Calculated properties

compound & case & method & remark & E_seg(9→2), negative = favourable [eV] & segregation energy from the ninth to the sixth atomic layer, negative if favourable [eV] \\
\hline
H-terminated Si(001)-(2×1) under +3.0% in-plane strain & neutral N atom on Si's site, A = 2.51 nm² per surface cell & HSE06-D3(BJ)//r2SCAN+rVV10 & r2SCAN+rVV10 missed its lab check; includes a rearrangement of the surface; the dopant has lost some of that site's bonds & -1.16 & -0.16 \\